## amorphous In-Ga-Zn oxide (In:Ga:Zn = 1:2:1), O atom (bonded to 1 In and 2 Ga; 3.88 Å from the defect) at an O vacancy holding two H (charge 0; as two H on metals; the missing O was bonded to 1 In, 1 Ga and 1 Zn; nearest metals Zn at 1.8 Å, Ga at 2.1 Å, In at 2.6 Å, Ga at 3.1 Å and Ga at 3.2 Å)
LAK on r²SCAN geometries results
remark: such values missed their lab check; a learned potential made the glass
NQCC C_Q for ¹⁷O: 5.14 MHz

## thermal ALD of IrSi on Si-terminated IrSi(011) (axes b < a < c) from Ir(EtCp)(cod), then SiH3CH3, doses: 10 Pa for 2 s then 100 Pa for 10 s, with 5 s purges, cod: 1,5-cyclooctadiene
a mean-field microkinetic model on RPBE//rev-vdW-DF2 (worse than guessing on published processes) results
remark: this model missed its lab check; growth from the precursor alone may be false; the model has no sink for the precursor's carbon, so any that stays limits growth; no growth of IrSi; that may be false, as this functional puts deposition too far uphill; not yet steady
net Ir deposition per ALD cycle at 100 °C: 0.00 atoms/nm²
net Si deposition per ALD cycle at 100 °C: 0.010 atoms/nm²

## MoP (P-6m2), self-supporting film (orientation (11-20), thickness 0.65 nm), 4 atomic planes, ordered array of 5.6 F adatoms per nm² on the upper surface, at 300 K, current flow in the [1-100] direction
r2SCAN meta-GGA results
remark: not checked against measurements; very sensitive to the Fermi level
ballistic conductance per unit width at E − EF = -0.2 eV: 2.36 G₀/nm
ballistic conductance per unit width at E − EF = -0.1 eV: 2.02 G₀/nm
ballistic conductance per unit width at E − EF = +0.1 eV: 0.811 G₀/nm
ballistic conductance per unit width at E − EF = +0.2 eV: 1.30 G₀/nm

## TiC (Fm-3m), S trapped at a vacancy of C, S next to 6 Ti, including the vacancy's formation, S taken from S2 gas, removed C referred to the pure element
r2SCAN meta-GGA results
remark: not checked against measurements
heat of solution without zero-point correction: -0.89 eV
solution energy E_sol including zero-point energy: -0.84 eV

## CO adsorbed on Ir(211) precovered with 9.1 CO per nm², 1.09 nm² cell
rev-vdW-DF2 results
closest C(ads)–Ir(surf) contact: 1.86 Å
intra-adsorbate C–O bond length: 1.16 Å

## the gas-phase protolysis Sc(N(CH3)2)3 + N2H4 → Sc(N(CH3)2)2(NH2NH) + HN(CH3)2
transition-state theory with Eckart tunneling on ωB97M-V//ωB97X-D3(BJ) results
remark: this method missed its lab check on rates; in ωB97M-V at 300 °C it's limited by collisions, so only an upper bound; overstated, as the saddle lies below the reactants
log₁₀ of the second-order rate constant (cm³ molecule⁻¹ s⁻¹) in the infinite-pressure limit at 100 °C: -9.4
log₁₀ of the second-order rate constant (cm³ molecule⁻¹ s⁻¹) in the infinite-pressure limit at 200 °C: -9.3
log₁₀ of the second-order rate constant (cm³ molecule⁻¹ s⁻¹) in the infinite-pressure limit at 300 °C: -9.3
log₁₀ of the second-order rate constant (cm³ molecule⁻¹ s⁻¹) in the infinite-pressure limit at 400 °C: -9.4

## CaAu2 (Imma)
r²SCAN+SOC + Boltzmann transport results
remark: the same calculation in r2SCAN missed its lab check
phonon-limited electrical resistivity along a at 673 K: 23.3 micro-ohm cm
b-axis phonon-limited resistivity at 673 K: 43.0 micro-ohm cm
electrical resistivity due to phonon scattering at 673 K, current along c: 29.7 micro-ohm cm
average electrical resistivity over crystal directions at 673 K, phonon scattering only: 30.0 micro-ohm cm

## β-Ga2O3 (C2/m), Fe(Ga)-Zr(Ga) associate, charge +1, spin 5/2, on the Ga site with 6 O at a mean 2.00 Å and the Ga site with 6 O at a mean 2.00 Å, about C1 symmetry, nucleus: O with 2 Ga at 1.84 to 1.95 Å and 1 Fe at 1.92 Å, 1.92 Å from the atom with the most spin
HSE06 hybrid DFT results
p contribution to the site's PAW-sphere spin magnetisation: 0.125 electrons

## F atom on the mixed Al/Rh-terminated RhAl(110) surface carrying 15.8 extra Al per nm², surface cell area 1.01 nm²
rev-vdW-DF2 results
remark: the surface itself rearranges
adsorbate net charge from Bader charge analysis: -0.89 e
ΔΦ (after minus before adsorption): 0.65 eV
maximum harmonic vibrational wavenumber of the adsorbate: 581 cm-1

## amorphous Ga-Zn oxide (Ga:Zn = 1:5), O atom (bonded to 4 Zn; 3.78 Å from the defect) (the lower in shift of 2 such) at interstitial H (charge -1; as a hydroxyl; nearest metals Zn at 2.3 Å, Zn at 2.4 Å, Zn at 2.6 Å, Ga at 2.6 Å and Zn at 2.6 Å)
r2SCAN meta-GGA results
remark: not checked against measurements; a learned potential made the glass; metals trap two of the electrons, and in HSE06 such forms are almost never as stable as charge +1; includes a lasting rearrangement of the glass; without the cell's charged background, about 0.2 eV higher per unit of positive charge; with the core hole its sign may differ
O 1s XPS binding energy shift (initial-state approximation) referenced to the mean of all O sites in the defect-free film: -0.40 eV
initial-state O 1s core-level shift (CLS) from the same atom's binding energy in the pristine structure: -0.29 eV

## reaction I2* → 2 I* on Al-terminated D023-ZrAl3(110)
RPBE//rev-vdW-DF2 results
remark: no saddle was found on the path
top of the proposed energy profile, referenced to the adsorbed reactant: 0.01 eV
apparent activation energy along the proposed path, relative to the reactant in the gas phase: -1.08 eV

## low-density amorphous InGaZnO4 (5.53 g/cm³), O atom (bonded to 1 In and 2 Ga; 3.24 Å from the defect) at an O vacancy (charge 0; the missing O was bonded to 2 In and 2 Ga; nearest metals Ga at 1.8 Å, In at 1.9 Å, Ga at 2.4 Å, In at 2.6 Å and Ga at 3.4 Å)
r2SCAN meta-GGA results
remark: not checked against measurements; a learned potential made the glass; with the core hole its sign may differ
O 1s XPS binding energy shift (initial-state approximation) referenced to the mean of all O sites in the defect-free film: -0.27 eV
initial-state O 1s core-level shift (CLS) from the same atom's binding energy in the pristine structure: -0.27 eV

## Si2H6* → SiH3SiH2* + H* over Si-terminated NbSi2(10-12) in the presence of 7.8 CH3 per nm², surface cell area 1.53 nm²
harmonic transition-state theory on RPBE//rev-vdW-DF2 results
remark: the surface itself rearranges; an adsorbed state may be short-lived; it may split as it lands; the layer rearranges into a higher form than its reference, and a lower one may exist; may include a further rebuilding of the surface; only an estimate, as no saddle converged; the reactant is unbound in this method, so this means little
log10 of the rate constant of the forward reaction in s⁻¹ at 200 °C: 1.2
log10 of the rate constant of the forward reaction in s⁻¹ at 300 °C: 2.8
log10 of the rate constant of the forward reaction in s⁻¹ at 400 °C: 3.9

## monoclinic HfO2 (P2_1/c), Ba(Hf)-V(O) associate, O sublattice position coordinated by 3 Hf atoms, mean separation 2.08 Å, total spin magnetization 0 μB (charge state 0), 1 μB (charge state -1)
DD-r²SCAN results
remark: the host also self-traps holes; such values missed their lab check
photon energy of vertical emission on hole capture at charge -1, if radiative: 3.77 eV
vertical optical ionization energy, hole to the valence band, initial charge state 0: 6.54 eV

## Mo vacancy at the Si-terminated C11b MoSi2(001) surface, bulk-terminated, minimum-surface-energy termination
RPBE results
remark: the same calculation in r2SCAN missed its lab check on pure metals' adatoms; a lower path may exist; this ideal face wouldn't be stable in equilibrium
migration barrier: 2.65 eV

## gaseous InCl(OiPr), name: chloro(isopropoxo)indium
binary-encounter-Bethe (BEB) theory on G0W0 levels//ωB97X-D3(BJ) results
remark: not checked against measurements
Maxwellian electron-impact ionization rate coefficient at Te = 2 eV: 4.8e-16 m³/s
Maxwellian electron-impact ionization rate coefficient at Te = 3 eV: 3.8e-15 m³/s
Maxwellian electron-impact ionization rate coefficient at Te = 5 eV: 2.5e-14 m³/s
Maxwellian electron-impact ionization rate coefficient at Te = 10 eV: 1.3e-13 m³/s

## Zn/W co-substituted wurtzite GaN with cation-site fractions of 6.25% Zn and 2.08% W, unstressed, one Ga44Zn3WN48 SQS, uniform polarity inversion across the flat-layer hexagonal state
r²SCAN+rVV10 results
remark: this method missed its lab check; real films switch at far lower fields
intrinsic coercive field for forward switching, from the steepest slope of the energy path: 35.9 MV/cm
backward-switching intrinsic Ec, from the steepest gradient of the energy–polarization path: 36.6 MV/cm

## V_O in a-In2O3, 180-atom model no. 2
HSE06 (relaxed in HSE06) + transition-state theory with r²SCAN prefactors results
remark: a learned potential made the glass; not checked against measurements; corrected for the glass's own relaxation
Ea(D) of the defect (q = +2, 100–400 °C): 1.30 eV
log10 of the diffusion prefactor in cm²/s (charge +2, 100 to 400 °C): -0.6

## wurtzite AlN, Ga(Al)-Zn(Al) associate, charge 0, spin 1/2, about Cs symmetry, nucleus: Al with 4 N at 1.87 to 1.90 Å, 1.9 Å from the atom with the most spin
HSE06 hybrid DFT results
remark: the isotropic part lacks core polarization
²⁷Al Fermi contact coupling A_iso: -23.1 MHz
b(²⁷Al) = (A∥ − A_iso)/2: 0.86 MHz

## amorphous LaAlO3, one He atom
r²SCAN on r²SCAN+rVV10 geometries results
remark: not checked against measurements; a learned potential made the glass; in some cells a lower site may be missing
insertion energy at the most favorable site (from the gas phase, negative when bound, median across 5 cells): 0.23 eV

## pristine hexagonal La2O3(0001), band of the symmetric Mo-O stretch of O bonded to La and Mo (one mode per cell) at the reacting site after the step MoO2Cl2 → MoO2Cl* + Cl*, cell area 1.2 nm²
r²SCAN+rVV10 results
remark: not checked against measurements; the product may have lower forms
out-of-plane IR intensity per cell: 69 km/mol

## 3C-SiC (F-43m), B(Si), net magnetization 1 μB (q = 0), 0 μB (q = -1)
r2SCAN meta-GGA results
remark: this method missed its lab check
acceptor ionization energy (0/−): 0.13 eV
transition level ε(0/−) measured down from the CBM: 1.60 eV
experimental value: SiC (3C, F-43m): defect level above the valence band 0.7 eV (for B, acceptor), defect level above the valence band 0.3 eV (for B, acceptor, shallow level)

## a parallel bilayer of GaSe-type InS on SnSe2 in AbC CaaC stacking, sites lettered from the bottom, anions in capitals, strained to a common lattice
rev-vdW-DF2 results
remark: not checked against measurements
potential step ΔV (upper minus lower vacuum): 12.2 mV

## B4 ZnO, Ag(Zn)-V(O) associate, charge 0, spin 1/2, about Cs symmetry, nucleus: O with 4 Zn at 1.93 to 1.99 Å, 3.13 Å from the atom with the most spin
HSE06 hybrid DFT results
remark: this charge is never the stable one
oxygen-17 hyperfine interaction tensor eigenvalue closest to zero: -10.1 MHz
intermediate-magnitude principal value of the ¹⁷O hyperfine tensor: -10.1 MHz
¹⁷O principal hyperfine coupling constant (largest in magnitude): -27.0 MHz
core contribution to the ¹⁷O Fermi contact term: 4.58 MHz

## hydroxyl-covered m-ZrO2(-111) bearing 4.5 bridging OH/nm², ordered monolayer of the silanetriol C6H8O3Si (O-H* + R-Si(OH)3 → O-Si(OH)2R* + H2O, R = phenyl), 4.51 × 10¹⁴ molecules/cm², 2 per cell
rev-vdW-DF2 results
remark: this kind of calculation missed its lab check; such tilts were far too large; the silanes aren't cross-linked; includes a rearrangement of the surface
tail tilt ⟨θ⟩ from the surface normal: 17 deg

## HfN (Fm-3m), P(i), minimum-energy P_N kick-out configuration, P adjacent to 1 N, N host atoms displaced from lattice sites, P delivered from PH3 with release of H2
PBEsol on rescaled r²SCAN geometries results
remark: not checked against measurements; the small cell strains the interstitial, raising its energy
heat of solution without zero-point correction: 6.29 eV
solution energy with zero-point vibrational energy (ZPVE) evaluated at the r2SCAN level: 6.15 eV

## bulk diffusion of tantalum in bcc molybdenum
RPBE results
remark: the same calculation in r2SCAN missed its lab check
overall diffusion activation energy (migration plus any defect formation): 4.02 eV

## clean C54-TiSi2(001), O atom (bonded to Si and Ti of the surface) of reacted Co(CO)3(NO) (split into C3CoO3 (on Si and Ti), N (on Si and Ti) and O (on Si and Ti)), surface coverage 0.64 nm⁻²
PBEsol ΔSCF on r²SCAN+rVV10 geometries results
remark: its lab check passed, but had no case like this; the thin slab distorts; the surface is metastable, as it has a lower form; other products may be lower
O 1s binding energy (referenced to the Fermi level, calibrated to one measured line): 530.23 eV

## β-Si3N4(0001) terminated with 6.0 NH2 and 6.0 NH groups per nm², reaction N-H* + LaCp3 → N-La(C5H5)2* + CpH (first ligand exchange), 1.50 nm² supercell
rev-vdW-DF2//r²SCAN+rVV10 results
remark: not checked against measurements
adsorption energy prior to reaction (negative values indicate binding): -1.05 eV
E_rxn (non-interacting reactants to non-interacting products): 0.72 eV
reaction energy at the best site found, after byproduct desorption and relative to the separated reactants: 0.35 eV
ΔE_rxn from separated reactants to products still adsorbed on the surface: 0.28 eV
energy cost of releasing the product molecule from the surface into the gas phase: 0.44 eV

## amorphous oxide of Ga and Zn in the atomic ratio 5:1, Zn atom (bonded to 4 O; 3.64 Å from the defect) at an O vacancy (charge 0; the missing O was bonded to 2 Ga and 1 Zn; nearest metals Ga at 1.2 Å, Ga at 1.6 Å, Zn at 2.5 Å, Ga at 3.1 Å and Ga at 3.3 Å)
r2SCAN meta-GGA results
remark: such values missed their lab check; a learned potential made the glass
⁶⁷Zn quadrupole coupling C_Q (eQV_zz/h): -16.2 MHz
EFG asymmetry parameter η: 0.59

## MgAl2O4 spinel, Si(Mg)
DD-RSH-CAM results
d_min(Si–O), q = +2: 1.65 Å
off-center displacement of Si (charge state +2): 0.01 Å
d_min(Si–O), q = 0: 1.75 Å
off-center displacement of Si (charge state 0): 0.93 Å

## ZnSe (F-43m), nitrogen on the selenium sublattice at the Zn-core 30° Shockley partial dislocation, Burgers vector 1/6⟨112⟩, line along ⟨110⟩, glide plane (111), core structure: glide set, unreconstructed, one defect per 16.0 Å of line
dielectric-dependent r²SCAN hybrid on r²SCAN geometries results
remark: the same calculation in r2SCAN missed its lab check in Si; includes the potential of a charged line, which depends on the cell
defect–dislocation binding energy for q = -1, positive for attraction: 0.87 eV